First-principles data

Within r2SCAN+rVV10, monoclinic SnTiSe3Te [Cm] is found to have a mean bond length between the Sn site and its 6 nearest neighbours of 2.756 Å.